Simulation summary

formula  case  method  remark  result
MgSiO<sub>3</sub> glass  reaction Si-O + NH3 → Si-NH2 + H-O of one molecule with one Si-O bond, at one 1.65 Å bond picked for a low transition state, with the attacked Si bonded to 4 O, and the leaving O to 1 Si and 2 Mg at angles of 93° and 113° to the bond, before the molecule comes  r²SCAN+rVV10  a learned potential made the glass  q<sub>Bader</sub>(attacked Si) 3.22 e; leaving O Bader charge -1.64 e
gas-phase reaction CoI → Co + I  -  CCSD(T)//PBE0-D3(BJ)  spin-orbit coupling is treated only roughly; a large T1 diagnostic  bond strength as the dissociation enthalpy at T = 298 K 213.8 kJ mol⁻¹
V_O near the a-SiO<sub>2</sub>/a-InGaZnO<sub>4</sub> interface  site in the amorphous InGaZnO<sub>4</sub> film, 3.1 Å off interface 2, bonds to 1 gallium, 1 indium and 1 zinc  TASK  one site in one model; shallow levels aren't counted; a lower structure may be missing  equilibrium trap charge state with E<sub>F</sub> at E<sub>v</sub> of a-InGaZnO<sub>4</sub> 2 e; stable charge state at the CBM of amorphous InGaZnO<sub>4</sub> 0.00 e
clean NiSi(010) (Pnma setting, b the shortest axis)  F atom (bonded to Mo; 3.0 Å above the adsorbate-free surface's top heavy atom) of intact adsorbed MoF6, at a coverage of 0.89/nm²  PBEsol ΔSCF on r²SCAN+rVV10 geometries  its lab check passed, but had no case like this; the thin slab distorts; the surface is metastable, as it has a lower form; partly dissociated, with a bond stretched by over 18%; at best metastable, as a reacted form is lower  F 1s core-level binding energy relative to E<sub>F</sub> (calibrated against one experimental peak) 684.22 eV
SiOCH model surface of methylated a-SiO<sub>2</sub> (2.8 Si-CH<sub>3</sub>/nm², 1.4 OH/nm²)  reaction phenol → OPh* + H* (by O-H scission, opening one of the surface's Si-O bonds), 1.45 nm² supercell  rev-vdW-DF2//r²SCAN+rVV10  r2SCAN+rVV10 missed its lab check on barriers; one patch of a glass that a learned potential made; the slab may have a lower form  energy barrier with respect to the adsorbed state 1.22 eV; transition-state energy referenced to the reactants at infinite separation 0.42 eV
Si-N bond scission by aqueous HF in SiF<sub>3</sub>-NH<sub>2</sub> (a model cluster for Si3N4)  3 additional explicit water molecules, 1 M etchant, associative mechanism  ωB97M-V/SMD//B3LYP-D4  this method missed its lab check  Gibbs energy of the fourth transition state relative to the separated reactants (Si-N breaks and 3 H transfers, 25 °C) -6.6 kJ/mol; relative Gibbs energy of the post-reaction complex (25 °C, separated reactants as zero) -94.4 kJ mol⁻¹
gas-phase ion-pair formation e⁻ + i-C4H10 → iBu⁺ (rearranged) + H⁻ + e⁻  parent molecule: isobutane  PBE0-D3(BJ)//ωB97X-D3(BJ)  not checked against measurements  0 K thermochemical limit for the reaction 10.01 eV
a free-standing (100) film of 6 cation layers cut from polar orthorhombic (Pca21) HfO2  polar axis c, with 3 H2O taken up on each face per 25 Å² cell  r²SCAN on r²SCAN+rVV10 geometries  the same calculation in r2SCAN+rVV10 missed its lab check  surface formation energy (mean of both faces, relative to the crystal and free H2O at 0 K) -0.54 J m-2; reaction energy per H<sub>2</sub>O taken up by the bare film (negative if exothermic) -1.178 eV
aqueous equilibrium [VO(OH)3] + H3PO4 + H2O ⇌ [VO2(H2PO4)(H2O)3]  ligand, in any protonation state: phosphate  PBE0-D3(BJ)/SMD//B3LYP-D4 with no outer waters  not checked against measurements, and ωB97M-V/SMD's mean absolute error on binding constants is 8.1 log units  common logarithm of the reaction equilibrium constant at 25 °C -5.4
substitutional Sn atom in the top layer of Ir(111)  -  RPBE on rescaled rev-vdW-DF2 geometries  the same calculation in rev-vdW-DF2 missed its lab check on pure metals  substitutional energy of Sn at the Ir site (reference states: crystalline α-Sn and Ir) -1.21 eV; segregation energy E<sub>seg</sub> with respect to the same type of site at a depth of 4.4 Å (negative if this site is favoured) -2.04 eV
titanium atom replacing molybdenum next to a missing selenium atom in a free-standing 2H-MoSe<sub>2</sub> monolayer  -  r²SCAN+rVV10  -  lowest-energy charge state for a mid-gap Fermi level -1 e
amorphous phase of In-Ga-Zn-O with 10:1:1 cation stoichiometry  In atom (with a share of the trapped electrons; neighbours O at 2.06, 2.14 and 2.19 Å; nearest metal In at 3.07 Å; 3.76 Å from the defect) at interstitial H (charge -1; as a hydroxyl; nearest metals In at 2.6 Å, In at 2.7 Å, In at 2.7 Å, In at 2.8 Å and In at 2.9 Å)  r2SCAN  not checked against measurements; a learned potential made the glass; it may ionize in a larger cell; metals trap two of the electrons, and in HSE06 such forms are almost never as stable as charge +1; without the cell's charged background, about 0.2 eV higher per unit of positive charge; with the core hole its sign may differ  initial-state In 1s core-level binding energy shift relative to the In average in the defect-free film 0.43 eV; defect-induced initial-state shift in the In 1s binding energy of the same atom 0.38 eV